{"formula": "Sn2HfTiO6", "sg": "#25", "xc": "DFT-PBE", "remark": "doubtful: the result may have an error that comes from the set-up or the analysis", "CBM effective mass [m₀]": 0.54}
{"formula": "gallium(III) sulfide", "sg": "#169", "case": "external pressure of 2 GPa", "xc": "DFT (LDA)", "CBM effective mass [m₀]": 0.57}
{"formula": "Lu2ZnS4", "sg": "#227", "case": "cell parameters taken from Lu2CdS4", "xc": "DFT-PBE", "CBM effective mass [m₀]": 0.20}
{"formula": "K2S2O4ClF", "sg": "#6", "case": "uniaxial strain ∥ [100]: -1%", "xc": "DFT (LDA)", "remark": "doubtful: it relaxed to a cell whose proportions differ from the given one's by over 8%", "CBM effective mass [m₀]": 0.31}
{"formula": "tungsten triselenide", "sg": "#14", "xc": "DFT-PBE", "CBM effective mass [m₀]": 0.69}
{"formula": "ordered MoSe0.5Te1.5", "sg": "#156", "case": "-1.5% (0001) biaxial strain", "xc": "DFT-PBE", "CBM effective mass [m₀]": 0.44}
{"formula": "Pb2BiTaO6", "sg": "#25", "xc": "DFT-PBE", "CBM effective mass [m₀]": 0.56}
{"formula": "CrGaO3", "sg": "#155", "xc": "DFT-PBE", "CBM effective mass [m₀]": 3.00}
{"formula": "Al2B3N3P2", "sg": "#8", "case": "external pressure of 5 GPa", "xc": "DFT (LDA)", "CBM effective mass [m₀]": 0.44}
{"formula": "TiSiC2", "sg": "P63mc", "case": "-1% biaxial strain in the (0001) plane", "xc": "DFT-PBE", "CBM effective mass [m₀]": 0.36}
{"formula": "Zn2GaSc3O8", "sg": "#8", "xc": "DFT (LDA)", "CBM effective mass [m₀]": 0.42}
{"formula": "CdSnO2", "sg": "P4mm", "case": "on the lattice of MgSnO2", "xc": "r²SCAN+D3(BJ)", "CBM effective mass [m₀]": 0.33}